Calculations on Ti2Ni-type Mg₂Pd (r2SCAN structure) with r2SCAN + Boltzmann transport with a constant mean free path (remark: this method missed its lab check; the bands' parts of the mean Hall coefficient nearly cancel, so unequal scattering could change even its sign) yield an effective carrier density derived from the magnitude of the averaged Hall coefficient at 295 K of 9.95 ×10²² cm⁻³ and a μ_H(295 K) per nm of mean free path of 0.379 cm²/Vs.